Within DFT-PBEsol, Rb$_{2}$S$_{3}$SeSrZn$_{2}$ [No. 8] is found to have an E$_{mix}$ (ref. Rb$_{2}$SrZn$_{2}$S$_{4}$ and Rb$_{2}$SrZn$_{2}$Se$_{4}$, both C2/m) of -2.602 meV/atom.